First-principles data

With HSE06, we obtain for the (100) facet of ZrNi$_{2}$Al$_{5}$ (space group I4/mmm, no. 139) (d$_{slab}$ = 8.0 Å) a density of states within about 0.2 eV of the Fermi energy of 0.335 states/eV per atom. With r²SCAN, we obtain for Ge replacing Sn (GeSn) in RuAgSn$_{4}$ (space group Fmmm, no. 69) (substituted fraction x = 1/16) an a of 9.432 angstrom, a cell length b of 9.421 angstrom, a cell length c of 11.43 angstrom, an average nearest-neighbor distance at the 13-coordinate dopant site of 3.146 angstrom and a ΔV$_{atom}$/V$_{atom}$ of -1.116 %. Calculations on a neutral Zn vacancy (VZn) (site 4 of 4) in CdZn$_{7}$O$_{8}$ (space group Pmm2, no. 25) (periodic cell with 32 atoms) with PBEsol (remark: doubtful: the moment doesn't fit the electron count, so bands are partly filled on this k-mesh) yield a net spin magnetic moment per cell of 1.429 μB and a largest atomic spin magnetic moment of 0.266 μB. Calculations on Gd replacing Mo (GdMo) in molybdenum monophosphide (space group P3m1, no. 156) (substituted fraction x = 1/18) with PBEsol yield a density of states within about 0.4 eV of the Fermi energy of 0.424 states/eV per atom, an electron spin polarization in an energy window around E$_{F}$ of -0.72 %, a net spin magnetic moment per cell of 6.905 μB and a largest atomic spin magnetic moment of 6.886 μB.